First-principles data

| Formula | Case | Functional | Remark | Result |
|---|---|---|---|---|
| Pca2_1 HfO₂ (001) slab in vacuum (6 cation layers) | polar axis c, 1×2 cell, with 2 × (OH⁻ added on the positive face and H⁺ added on the negative face), doped with 1 Si for Hf per 52 Å² cell, dopants in the outermost cation layer at the polarization's negative face | LDA on r2SCAN+rVV10 geometries | not checked against measurements; includes a lasting rearrangement of the host | solution energy (taking up α-cristobalite and giving off monoclinic HfO2) -0.803 eV per Si |
| freestanding (101)-oriented tetragonal ZrO₂ (P42/nmc) thin film with a thickness of 6 cation layers | indexed on a 3.6 × 3.6 × 5.2 Å cell, bare, doped with 1 Si for Zr per 45 Å² cell, dopants in the second cation layer | r2SCAN on r2SCAN+rVV10 geometries | not checked against measurements | solution energy (taking up α-cristobalite and giving off monoclinic ZrO2) 0.789 eV per Si; change on doping in the vacuum-level step (face near the dopants minus far face) 0.13 eV |
| Pca2_1 Hf₀.₅Zr₀.₅O₂ (001) slab in vacuum (6 cation layers) | polar axis c, Hf and Zr in alternate planes, 1×2 cell, with 2 × (OH⁻ added on the positive face and H⁺ added on the negative face), doped with 1 Si for Hf per 53 Å² cell, dopants in the outermost cation layer at the polarization's negative face | one-shot HSE06 on r2SCAN+rVV10 orbitals and geometries | not checked against measurements; includes a lasting rearrangement of the host | solution energy (taking up α-cristobalite and giving off monoclinic HfO2) -0.755 eV per Si |